| Compound | Symmetry | Method | avg. interlayer spacing [Å] |
|---|---|---|---|
| MoWSe4 | C2/m | PBE+D3(BJ) | 6.368 |
| BiInSb4Te9 | Cm | PBE+D3(BJ) | 9.939 |
| GeSn2S3Se3 | Cm | r2SCAN+rVV10 | 6.063 |
| Sb4SeTe5 | C2/m | r2SCAN+D3(BJ) | 10.25 |
| Zr2Se3S | Cm | PBE+D3(BJ) | 5.980 |
| SnTiS2Se2 | Cm | r2SCAN+D3(BJ) | 5.998 |
| NaGeI3 | P21/m | PBE+D3(BJ) | 5.607 |
| BiLiBr4 | C2/m | PBE+D3(BJ) | 6.343 |
| ZrHfS4 | P2/m | PBE+D3(BJ) | 5.735 |
| WNbS2Se2 | Pm | PBE+D3(BJ) | 6.064 |
| AgSO3F (silver fluorosulfate) | C2/m | PBE+D3(BJ) | 4.697 |
| TiSn2S6 | C2/m | PBE+D3(BJ) | 5.707 |
| MoSeS (molybdenum sulfide selenide) | C2/m | PBE+D3(BJ) | 6.242 |
| Pd2TeSe3 | P21 | rev-vdW-DF2 | 3.183 |
| MoWSe2Te2 | Cm | rev-vdW-DF2 | 6.862 |
| BiSbTe3 | P2/m | r2SCAN+D3(BJ) | 10.41 |